Within PBEsol, MnFeAlB2 in No. 12 is found to have a net magnetization of 0.39 Bohr magnetons per atom.

Within HSE12, the (010) surface plane of FeCr2Se4 in No. 12 (d_slab = 3.6 Å) is found to have a net magnetization of 1.43 Bohr magnetons per atom.